With DFT (r2SCAN), we obtain for the Re-Se pair (Re$_{Mo}$–Se$_{S}$) in molybdenite (molybdenum disulfide) in P6$_{3}$/mmc (2H polytype, at the measured lattice, charge -1, atom: Re with 5 S at 2.34 to 2.42 Å, 1 Se at 2.54 Å and 2 Mo at 2.95 to 2.99 Å, part of the defect) a ground-state partial charge on rhenium from Bader analysis of 0.83 e.

With DFT (r2SCAN), we obtain for an O atom (bonded to 2 Ga and 1 Zn; 2.65 Å from the defect) at an O vacancy (charge +2; the missing O was bonded to 1 In, 2 Ga and 1 Zn; nearest metals Zn at 2.2 Å, Ga at 2.3 Å, Ga at 2.3 Å, In at 2.5 Å and Ga at 3.3 Å) in amorphous phase of In-Ga-Zn-O with 2:3:1 cation stoichiometry (remark: not checked against measurements; a learned potential made the glass; includes a lasting rearrangement of the glass; without the cell's charged background, about 0.2 eV higher per unit of positive charge; with the core hole its sign may differ) an initial-state O 1s core-level binding energy shift relative to the O average in the defect-free film of 0.62 eV and an initial-state O 1s core-level binding energy shift relative to the same atom in the defect-free structure of 0.52 eV.

Calculations on a Pca2_1 Hf$_{0.5}$Zr$_{0.5}$O$_{2}$ (101) slab in vacuum (8 cation layers) (polar axis along c, alternating Hf/Zr layers, 3 extra O per 37 Å² on each face, bound as peroxide) with r2SCAN+rVV10 (remark: not checked against measurements; the k-mesh can miss a band edge) yield an ionization potential (IP) on the positive-polarization side of 5.46 eV, an ionisation potential at the negatively polarised face of 7.37 eV, a P+ surface electron affinity of 3.52 eV, a P− surface electron affinity of 5.43 eV and a computed VBM–CBM gap (counting any surface states) of 1.94 eV.

With LAK on r2SCAN geometries, we obtain for an O atom (bonded to 2 In and 2 Ga; 3.69 Å from the defect) at an O vacancy holding one H (charge -1; as H on metal; the missing O was bonded to 2 In and 2 Ga; nearest metals Ga at 1.9 Å, In at 2.1 Å, In at 2.2 Å, Ga at 2.3 Å and Ga at 3.6 Å) in amorphous oxide of In and Ga in the atomic ratio 1:1 (remark: such values missed their lab check; a learned potential made the glass; metals trap two of the electrons, and in HSE06 such forms are almost never as stable as charge +1) an electric quadrupole coupling constant C_Q of the O-17 nucleus of -2.42 MHz.